DFT results

We ran HSE06 on a (10-10) slab of Rb3ErP2O8 in P-3m1, no. 164 (terminated by Rb (out of RbPO), with O, PO (out of RbPO) and 2 O beneath, from the bulk band edges) (remark: 4f levels left out) and found that its electron affinity is -0.83 eV.
We ran HSE06 on the (10-10) surface of Ba3InCl3F6 in P63/m (ending in Cl over Ba and 2 F, from the bulk band edges) and found that its electron affinity is 1.73 eV.
We ran r²SCAN on a (010) slab of Ta3LaO9 in Pnma, no. 62 (terminated by half a plane of LaO3, with 2 O beneath, from the bulk band edges) and found that its electron affinity is 3.28 eV.
When the (001) surface of CrOF in Pmmn (ending in F over Cr, from the bulk band edges) is calculated with r2SCAN+U+rVV10, the electron affinity is 4.97 eV.
When a (011) slab of BaO3 in Aea2, no. 41 (terminated by half a plane of O, with 2 O beneath, from the bulk band edges) is calculated with r²SCAN, the electron affinity is 1.22 eV.
We ran r2SCAN+U on the (100) surface of Ga2AlVO6 in C2/c (ending in Ga over O, from the bulk band edges) and found that its electron affinity is 4.51 eV.
We ran HSE06 on a (01-18) slab of GaCdSbSe in R3m, no. 160 (Se-terminated, with CdGaSb beneath, from the bulk band edges) and found that its electron affinity is 4.30 eV.
We ran r²SCAN on a (110) slab of Cr4CoNiS8 in F-43m, no. 216 (terminated by half a plane of S, with half a plane of Cr, half a plane of S and NiCoCr2S4 beneath, from the bulk band edges) and found that its electron affinity is 5.40 eV.
We ran r²SCAN on the (10-10) surface of CsNO3 in P31 (ending in O over O and O, from the bulk band edges) and found that its electron affinity is 2.24 eV.
We ran r2SCAN+rVV10 on a (111) slab of C16H20CoN14S2 in P-1, no. 2 (terminated by S (out of HNS), with CH, HN (out of HNS) and CH2 beneath, from the bulk band edges) and found that its electron affinity is 3.97 eV.
When a (010) slab of TiAg2SrS4 in I222, no. 23 (terminated by 2 S, with SrAg2Ti beneath, from the bulk band edges) is calculated with r²SCAN, the electron affinity is 4.74 eV.
We ran HSE06 on a (010) slab of SmK3As2S8 in C2/c, no. 15 (terminated by K2S2 (out of K3S2), with 2 As beneath, from the bulk band edges) (remark: 4f levels left out) and found that its electron affinity is 2.45 eV.
We ran r²SCAN on a (011) slab of Hf2N2S in Immm, no. 71 (N-terminated, with Hf beneath, from the bulk band edges) and found that its electron affinity is 3.01 eV.
We ran r2SCAN+U on a (001) slab of MoCaO3 in P2_1/c, no. 14 (terminated by 2 O, with Ca beneath, from the bulk band edges) and found that its electron affinity is 3.53 eV.
We ran r2SCAN+rVV10 on a (011) slab of C7H6NNaO3S2 in P2_12_12_1, no. 19 (H-terminated, with O (out of NaCHO2N), CH, O, S (out of CS), half a plane of C2H4, C (out of CS), C2HO, NaCHON (out of NaCHO2N), C and C2H2S beneath, from the bulk band edges) and found that its electron affinity is 3.61 eV.
When a (021) slab of Al7BN8 in Cm, no. 8 (N-terminated, with Al4N3 beneath, from the bulk band edges) is calculated with r²SCAN, the electron affinity is 0.86 eV.
We ran r²SCAN on a (101) slab of olivine YNaGeO4 (terminated by half a plane of Na, with 3 O beneath, from the bulk band edges) and found that its electron affinity is 1.06 eV.
We ran r²SCAN on the (010) surface of KNb3O8 in Cmcm (ending in K over 2 O, from the bulk band edges) and found that its electron affinity is 2.85 eV.
When a (10-4) slab of Ge7Si9 in P1, no. 1 (Ge3Si5-terminated, with Ge4Si4 beneath, from the bulk band edges) is calculated with r²SCAN, the electron affinity is 4.20 eV.
When a (10-4) slab of Ba2GeTe2S2 in P2_1/m, no. 11 (terminated by Ba0.5Te0.5 (out of Ba2GeTe2S2), with half a plane of Ba2GeTe2S2, Ba1.5GeTe1.5S2 (out of Ba2GeTe2S2) and Ba2GeTe2S2 beneath, from the bulk band edges) is calculated with HSE06, the electron affinity is 2.12 eV.
When a (110) slab of chalcopyrite BeGeN2 (BeGeN2-terminated, with BeGeN2 beneath, from the bulk band edges) is calculated with HSE06, the electron affinity is 2.56 eV.
We ran r2SCAN+rVV10 on a (110) slab of CdHg2MgS4 in I-42m, no. 121 (Hg2S2-terminated, with MgCdS2 beneath, from the bulk band edges) and found that its electron affinity is 5.33 eV.
We ran r²SCAN on a (101) slab of CuYS2 in Pnma, no. 62 (S-terminated, with Cu beneath, from the bulk band edges) and found that its electron affinity is 3.63 eV.
When a (10-10) slab of CuY3GeS7 in P6_3, no. 173 (terminated by half a plane of Cu, with 2 S beneath, from the bulk band edges) is calculated with HSE06, the electron affinity is 3.30 eV.